r2SCAN meta-GGA predicts that orthorhombic Y2CoC (Cmcm, #63) (remark: the magnetic order is undecided) has a largest atomic moment of 1.59 μB, a magnetisation of 0.00 T, a size of the spin polarisation at Fermi level of 0.00 % and a lead of parallel spins over the best other order of -3 meV per magnetic atom.

r2SCAN+rVV10 predicts that La2AlTe (Cmcm) (remark: the magnetic order is undecided) has a largest atomic moment of 0.06 μB, a magnetisation of 0.02 T and a size of the spin polarisation at Fermi level of 13 %.